Simulation summary

| crystal | system | method | remark | E_onset (O K-edge, σ = 0.25 Mb) [eV] | centre of gravity of the oxygen K-edge X-ray absorption spectrum over 528–548 eV [eV] | O K-edge XANES peak energy (peak 1 of 2) [eV] | energy of the 2nd of 2 maxima in the oxygen K-edge X-ray absorption spectrum [eV] |
|---|---|---|---|---|---|---|---|
| underdense amorphous InGaZnO4 of density 4.75 g/cm³ | O atom (neighbours Ga at 1.80 Å (which has 4 O), Ga at 1.86 Å (4 O), Ga at 2.27 Å (4 O); 2.59 Å from the defect) at an O vacancy (charge 0; the missing O was bonded to 2 In and 1 Ga; nearest metals Ga at 1.4 Å, In at 2.0 Å, In at 2.0 Å, Ga at 3.1 Å and Zn at 3.1 Å), 1 eV broadening, energy scale calibrated to ZnO's measured peak | LAK with a full core hole on r²SCAN geometries | such values missed their lab check; a learned potential made the glass | 531.47 | 538.18 | 534.2 | 537.2 |